Relaxed structures from a DFT study of CHCOH adsorbed on Ir(100)

They can include metastable forms and reference structures, such as a clean host or a free molecule. Learned potentials proposed many of the starting structures, and made any amorphous part.

A slab (C2H2Ir80O), relaxed in rev-vdW-DF2 with the first 48 atoms held:
85
Lattice="10.9144 0 0 0 10.9144 0 0 0 25" pbc="T T F"
Ir 0 0 6
Ir 2.729 0 6
Ir 5.457 0 6
Ir 8.186 0 6
Ir 0 2.729 6
Ir 2.729 2.729 6
Ir 5.457 2.729 6
Ir 8.186 2.729 6
Ir 0 5.457 6
Ir 2.729 5.457 6
Ir 5.457 5.457 6
Ir 8.186 5.457 6
Ir 0 8.186 6
Ir 2.729 8.186 6
Ir 5.457 8.186 6
Ir 8.186 8.186 6
Ir 1.364 1.364 7.929
Ir 4.093 1.364 7.929
Ir 6.822 1.364 7.929
Ir 9.55 1.364 7.929
Ir 1.364 4.093 7.929
Ir 4.093 4.093 7.929
Ir 6.822 4.093 7.929
Ir 9.55 4.093 7.929
Ir 1.364 6.822 7.929
Ir 4.093 6.822 7.929
Ir 6.822 6.822 7.929
Ir 9.55 6.822 7.929
Ir 1.364 9.55 7.929
Ir 4.093 9.55 7.929
Ir 6.822 9.55 7.929
Ir 9.55 9.55 7.929
Ir 0 0 9.859
Ir 2.729 0 9.859
Ir 5.457 0 9.859
Ir 8.186 0 9.859
Ir 0 2.729 9.859
Ir 2.729 2.729 9.859
Ir 5.457 2.729 9.859
Ir 8.186 2.729 9.859
Ir 0 5.457 9.859
Ir 2.729 5.457 9.859
Ir 5.457 5.457 9.859
Ir 8.186 5.457 9.859
Ir 0 8.186 9.859
Ir 2.729 8.186 9.859
Ir 5.457 8.186 9.859
Ir 8.186 8.186 9.859
Ir 1.364 1.369 11.818
Ir 4.101 1.372 11.815
Ir 6.821 1.36 11.824
Ir 9.542 1.372 11.814
Ir 1.364 4.095 11.816
Ir 4.095 4.093 11.816
Ir 6.822 4.093 11.817
Ir 9.548 4.093 11.816
Ir 1.364 6.822 11.823
Ir 4.099 6.815 11.815
Ir 6.822 6.827 11.825
Ir 9.544 6.815 11.815
Ir 1.364 9.549 11.808
Ir 6.822 9.549 11.829
Ir 4.091 9.552 11.826
Ir 9.552 9.552 11.826
Ir 5.456 0.004 13.643
Ir 8.187 0.004 13.643
Ir 2.731 2.739 13.639
Ir 5.455 2.73 13.64
Ir 8.188 2.73 13.64
Ir 10.912 2.739 13.639
Ir 2.733 5.447 13.638
Ir 10.91 5.447 13.638
Ir 5.455 5.455 13.64
Ir 8.188 5.455 13.64
Ir 5.451 8.181 13.641
Ir 8.192 8.181 13.641
Ir 0.013 0.005 13.682
Ir 2.715 0.005 13.683
Ir 0.011 8.182 13.699
Ir 2.718 8.182 13.699
C 1.364 8.806 15.181
C 1.364 10.256 15.2
H 1.365 8.271 16.143
H 1.361 0.909 16.288
O 1.362 10.852 16.416

A slab (C2H2Ir80O), relaxed in rev-vdW-DF2 with the first 48 atoms held:
85
Lattice="10.9144 0 0 0 10.9144 0 0 0 25" pbc="T T F"
Ir 0 0 6
Ir 2.729 0 6
Ir 5.457 0 6
Ir 8.186 0 6
Ir 0 2.729 6
Ir 2.729 2.729 6
Ir 5.457 2.729 6
Ir 8.186 2.729 6
Ir 0 5.457 6
Ir 2.729 5.457 6
Ir 5.457 5.457 6
Ir 8.186 5.457 6
Ir 0 8.186 6
Ir 2.729 8.186 6
Ir 5.457 8.186 6
Ir 8.186 8.186 6
Ir 1.364 1.364 7.929
Ir 4.093 1.364 7.929
Ir 6.822 1.364 7.929
Ir 9.55 1.364 7.929
Ir 1.364 4.093 7.929
Ir 4.093 4.093 7.929
Ir 6.822 4.093 7.929
Ir 9.55 4.093 7.929
Ir 1.364 6.822 7.929
Ir 4.093 6.822 7.929
Ir 6.822 6.822 7.929
Ir 9.55 6.822 7.929
Ir 1.364 9.55 7.929
Ir 4.093 9.55 7.929
Ir 6.822 9.55 7.929
Ir 9.55 9.55 7.929
Ir 0 0 9.859
Ir 2.729 0 9.859
Ir 5.457 0 9.859
Ir 8.186 0 9.859
Ir 0 2.729 9.859
Ir 2.729 2.729 9.859
Ir 5.457 2.729 9.859
Ir 8.186 2.729 9.859
Ir 0 5.457 9.859
Ir 2.729 5.457 9.859
Ir 5.457 5.457 9.859
Ir 8.186 5.457 9.859
Ir 0 8.186 9.859
Ir 2.729 8.186 9.859
Ir 5.457 8.186 9.859
Ir 8.186 8.186 9.859
Ir 1.364 1.364 11.829
Ir 4.095 1.366 11.826
Ir 6.822 1.363 11.808
Ir 9.549 1.366 11.826
Ir 1.364 4.089 11.824
Ir 4.085 4.101 11.814
Ir 6.822 4.098 11.818
Ir 9.558 4.101 11.815
Ir 1.364 6.822 11.817
Ir 4.091 6.822 11.816
Ir 6.822 6.824 11.816
Ir 9.552 6.822 11.816
Ir 4.087 9.544 11.815
Ir 9.556 9.544 11.815
Ir 1.365 9.556 11.825
Ir 6.822 9.55 11.823
Ir -0.001 2.733 13.643
Ir 2.73 2.733 13.643
Ir 2.73 5.459 13.64
Ir 5.455 5.468 13.639
Ir 8.188 5.468 13.639
Ir 10.913 5.459 13.64
Ir 2.731 8.184 13.64
Ir 5.453 8.176 13.638
Ir 8.19 8.176 13.638
Ir 10.913 8.184 13.64
Ir 2.735 10.91 13.641
Ir 10.909 10.91 13.641
Ir 5.47 2.734 13.681
Ir 8.173 2.733 13.682
Ir 5.469 10.911 13.699
Ir 8.175 10.911 13.699
C 6.82 0.621 15.181
C 6.824 2.071 15.199
H 6.821 0.086 16.142
H 6.831 3.64 16.285
O 6.823 2.669 16.415

A slab (C2H2Ir80O), relaxed in rev-vdW-DF2 with the first 48 atoms held:
85
Lattice="10.9144 0 0 0 10.9144 0 0 0 25" pbc="T T F"
Ir 0 0 6
Ir 2.729 0 6
Ir 5.457 0 6
Ir 8.186 0 6
Ir 0 2.729 6
Ir 2.729 2.729 6
Ir 5.457 2.729 6
Ir 8.186 2.729 6
Ir 0 5.457 6
Ir 2.729 5.457 6
Ir 5.457 5.457 6
Ir 8.186 5.457 6
Ir 0 8.186 6
Ir 2.729 8.186 6
Ir 5.457 8.186 6
Ir 8.186 8.186 6
Ir 1.364 1.364 7.929
Ir 4.093 1.364 7.929
Ir 6.822 1.364 7.929
Ir 9.55 1.364 7.929
Ir 1.364 4.093 7.929
Ir 4.093 4.093 7.929
Ir 6.822 4.093 7.929
Ir 9.55 4.093 7.929
Ir 1.364 6.822 7.929
Ir 4.093 6.822 7.929
Ir 6.822 6.822 7.929
Ir 9.55 6.822 7.929
Ir 1.364 9.55 7.929
Ir 4.093 9.55 7.929
Ir 6.822 9.55 7.929
Ir 9.55 9.55 7.929
Ir 0 0 9.859
Ir 2.729 0 9.859
Ir 5.457 0 9.859
Ir 8.186 0 9.859
Ir 0 2.729 9.859
Ir 2.729 2.729 9.859
Ir 5.457 2.729 9.859
Ir 8.186 2.729 9.859
Ir 0 5.457 9.859
Ir 2.729 5.457 9.859
Ir 5.457 5.457 9.859
Ir 8.186 5.457 9.859
Ir 0 8.186 9.859
Ir 2.729 8.186 9.859
Ir 5.457 8.186 9.859
Ir 8.186 8.186 9.859
Ir 1.362 1.366 11.826
Ir 4.099 1.358 11.814
Ir 6.822 1.363 11.815
Ir 9.543 1.357 11.815
Ir 1.365 4.093 11.809
Ir 4.094 4.093 11.821
Ir 6.82 4.093 11.815
Ir 9.546 4.093 11.82
Ir 1.362 6.819 11.826
Ir 4.099 6.828 11.814
Ir 6.822 6.823 11.815
Ir 9.543 6.828 11.815
Ir 1.365 9.55 11.829
Ir 4.088 9.55 11.825
Ir 6.821 9.55 11.816
Ir 9.555 9.55 11.824
Ir 2.733 0.006 13.641
Ir 5.459 0.002 13.639
Ir 8.184 0.001 13.639
Ir 10.91 0.001 13.643
Ir 5.468 2.724 13.637
Ir 8.173 2.724 13.639
Ir 5.468 5.461 13.637
Ir 8.173 5.462 13.639
Ir 2.733 8.18 13.641
Ir 5.459 8.184 13.639
Ir 8.184 8.185 13.639
Ir 10.91 8.185 13.643
Ir 2.735 2.736 13.698
Ir 10.91 2.743 13.686
Ir 2.735 5.45 13.698
Ir 10.91 5.443 13.686
C 0.664 4.094 15.201
C 2.116 4.092 15.174
H 2.667 4.093 16.131
O 10.899 4.093 16.379
H 0.619 4.088 17.126
